Calculated properties

| formula | space group | case | method | result | measured |
|---|---|---|---|---|---|
| Pd₂GaAl₂ | #164 | wavelength: 633, thickness: 10 | PBEsol, from the optical spectrum | plasma frequency of the conduction electrons 5.91 eV | - |
| RbLiCd₂Bi₂ | #164 | temperature: 300, doping: 20 | DFT-r2SCAN | Nv*K* for electrons (n = 10²⁰ cm⁻³, T = 300 K) 2.5; n-type PF_best/PF_worst at room temperature and the optimal doping for the best axis 37.8; complexity factor Nv*K* at a hole doping level of 10²⁰ cm⁻³ and T = 300 K 10.1; p-type power factor anisotropy at room temperature (best-axis peak over worst-axis value at the same doping) 5.7; two-signed thermopower at room temperature 0 μV/K | - |
| Ca₂Pb | #194 | - | r2SCAN+rVV10 | ΔEf -0.70 eV per atom | Ca2Pb (Pnma): formation enthalpy = -215.48 kJ/mol (298 K) |
| HgTi₂Si₂N₅ | #166 | - | DFT-PBEsol | ΔEf -1.26 eV per atom | - |